Hf5ZrN6 in P2/m by DFT (r2SCAN) => shortest N–neighbor distance in the first coordination shell 2.218 angstrom, first-shell N bond distance (max.) 2.313 angstrom
GaB2N2As in Cm by DFT-LDA => shortest N–neighbor distance in the first coordination shell 1.553 angstrom, first-shell N bond distance (max.) 1.760 angstrom
InGa5N6 in Cm by DFT (PBEsol) => shortest N–neighbor distance in the first coordination shell 1.917 angstrom, first-shell N bond distance (max.) 2.130 angstrom
Sb4N3F3 in C2/m by DFT (PBEsol) => shortest N–neighbor distance in the first coordination shell 2.093 angstrom, first-shell N bond distance (max.) 3.026 angstrom
ordered Sc0.75In0.25N in C2/m by DFT (PBE) => shortest N–neighbor distance in the first coordination shell 2.217 angstrom, first-shell N bond distance (max.) 2.343 angstrom
W3Nb3C2N4 in Cm by DFT (r2SCAN) => shortest N–neighbor distance in the first coordination shell 2.158 angstrom, first-shell N bond distance (max.) 2.259 angstrom
AlInScN3 in Cm by DFT (PBEsol) => shortest N–neighbor distance in the first coordination shell 2.003 angstrom, first-shell N bond distance (max.) 2.362 angstrom
InYB2N4 in Cm by DFT (PBE) => shortest N–neighbor distance in the first coordination shell 1.431 angstrom, first-shell N bond distance (max.) 2.088 angstrom
AlB3N3P in Cm by DFT (PBEsol) => shortest N–neighbor distance in the first coordination shell 1.395 angstrom, first-shell N bond distance (max.) 1.588 angstrom
Zr5HfN6 in C2/m by DFT (PBE) => shortest N–neighbor distance in the first coordination shell 2.263 angstrom, first-shell N bond distance (max.) 2.312 angstrom
Ta6CN5 in P2/m by DFT (PBEsol) => shortest N–neighbor distance in the first coordination shell 2.177 angstrom, first-shell N bond distance (max.) 2.225 angstrom
GeSi2N4 in P21/m by DFT (PBEsol) => shortest N–neighbor distance in the first coordination shell 1.732 angstrom, first-shell N bond distance (max.) 1.851 angstrom
MgGeN2 in P3m1, +1% biaxial strain in the (0001) plane by DFT (PBEsol) (remark: doubtful) => shortest N–neighbor distance in the first coordination shell 1.761 angstrom
ZrTi5N6 in C2/m by DFT (PBE) => shortest N–neighbor distance in the first coordination shell 2.097 angstrom, first-shell N bond distance (max.) 2.224 angstrom
Cu2SrN2 in P2/m by DFT (PBEsol) => shortest N–neighbor distance in the first coordination shell 1.837 angstrom, first-shell N bond distance (max.) 2.022 angstrom
SnGe3Si2N8 in Pm by DFT (PBEsol) => shortest N–neighbor distance in the first coordination shell 1.706 angstrom, first-shell N bond distance (max.) 2.008 angstrom
ordered W0.6Mo0.4N in Cm by DFT (r2SCAN) => shortest N–neighbor distance in the first coordination shell 2.127 angstrom, first-shell N bond distance (max.) 2.263 angstrom